MS-B86bl gives orthorhombic Sc4As3Se (Cmmm) a theoretical band gap of 0.0 eV. PBEsol gives tetragonal SrRbAs (P4/nmm) an enthalpy of formation of -0.8 eV atom⁻¹. BEEF-vdW predicts that orthorhombic SnIn2Ca3 (Cmmm) has a theoretical band gap of 0.0 eV. LDA predicts that trigonal AgYS2 (P3m1) has a hole eff. mass (directional harmonic avg.) of 0.532 m0.